Computed values

| Formula | Space group | Case | Method | Remark | Result | lab value |
|---|---|---|---|---|---|---|
| α-quartz SiO2 | P3221 | Re on Si's site, net spin 4 μB at charge -1 and 3 μB at charge -2, in a metastable form at charge -2 | HSE06 | the spin is unsure | transition level above valence band (-1/-2) 7.29 eV; transition level below conduction band (-1/-2) 0.53 eV | - |
| B-Nb2O5 | C2/c | C on O's site, on the 8f site with 2 Nb neighbours at a mean 1.94 Å | r2SCAN with HSE06 band edges | a charge may not be stable; an unsure finite-size correction; the host's gap is unsure | transition level above valence band (+6/+1) 3.11 eV; transition level below conduction band (+6/+1) 0.95 eV | - |
| GaN | - | Ga-site Ir (IrGa), spin magnetic moments of 0 and 1 μB in charge states +2 and +1, respectively | HISS | this method missed its lab check | transition level above valence band (+2/+1) 1.56 eV; transition level below conduction band (+2/+1) 2.50 eV | - |
| α-SnO | P4/nmm | Sn-site W (WSn) | HSE06 + a hydrogenic model with r2SCAN's band mass | an unsure finite-size correction; spin-orbit coupling matters here, and is left out; less sure for a partly filled d or f shell; this method missed its lab check | transition level above valence band (+2/+1) 0.30 eV; transition level below conduction band (+2/+1) 0.04 eV; transition level above valence band (+1/0) 0.33 eV; transition level below conduction band (+1/0) 0.01 eV | - |
| monoclinic ZrO2 | P21/c | Zr-site Rh (RhZr) | DD-RSH-CAM | less sure for a partly filled d or f shell; an unsure finite-size correction; the carriers may be the host's own; a charge may not be stable | transition level above valence band (+5/+3) 0.85 eV; transition level below conduction band (+5/+3) 5.44 eV | - |
| Si | - | Re at an interstitial site (Re_i), ground-state structure at each charge state q | DD-r2SCAN | - | transition level above valence band (+1/0) 0.70 eV; pressure coefficient of the transition level's height above the valence band (+1/0) -11 meV/GPa; pressure coefficient of the transition level's depth below the conduction band (+1/0) -6 meV/GPa | Si (Fd-3m): defect level below the conduction band = 0.35 eV (for Re, donor, probably interstitial) |
| AlAs | - | Al-site C (CAl) | r2SCAN with HSE06 band edges | this method missed its lab check | transition level above valence band (+1/0) 1.25 eV; transition level below conduction band (+1/0) 0.84 eV; transition level above valence band (0/-1) 1.70 eV; transition level below conduction band (0/-1) 0.39 eV | - |
| 4H-SiC | - | C-site Se (SeC), ground-state structure at each charge state q | r²SCAN | its two charges lie on unlike sites or axes; not checked against measurements | transition level above valence band (+2/+1) 1.94 eV; pressure coefficient of the transition level's height above the valence band (+2/+1) 4 meV/GPa; pressure coefficient of the transition level's depth below the conduction band (+2/+1) -2 meV/GPa | - |